Simulation summary

r²SCAN+rVV10 gives C₁₂H₂₈Cs₂MgN₁₂O₂₂ in P1̄ a field gradient Vzz (Cs) of -4.45 ×10²¹ V/m², a field gradient's asymmetry (Cs) of 0.64, a quadrupole coupling size (Cs) of 0.369 MHz, a highest NQR line (Cs) of 0.076 MHz, a field gradient Vzz (Mg) of -0.24 ×10²¹ V/m² and a field gradient's asymmetry (Mg) of 0.73.
r²SCAN predicts that La2YMg in Imm2 has a volume of 33.4 Å³/atom.
r²SCAN predicts that CuRh₄Mg₃ in Pmmm has an elastic constant (C44) of 37.3 GPa, an elastic constant (C55) of 92.8 GPa and an elastic constant (C66) of 93.8 GPa.
r²SCAN predicts that Ag2Au in Immm has an elastic constant (C11) of 175 GPa, an elastic constant (C12) of 106 GPa, an elastic constant (C13) of 80.0 GPa, an elastic constant (C22) of 143 GPa, an elastic constant (C23) of 106 GPa and an elastic constant (C33) of 171 GPa.
r²SCAN gives OsK₄O₄ in C2/m a sizes of spin moments (with spin-orbit coupling, Os) of 0.78 μB.
r²SCAN+rVV10 predicts that C₁₄H₁₂CdN₄O₅S₂ in C2/c has an elastic constant (C46) of -5.8 GPa.
r²SCAN+rVV10 gives Ba₂As₂Se₅ in Ima2 a formation energy of -1.10 eV/atom.
r²SCAN+rVV10 gives C₁₅H₁₁ClO₂ in P2₁ an electrons per atom (filled shells, Cl 3p) of 5.1 and a band centre from the valence band top (filled shells, Cl 3p) of -2.87 eV.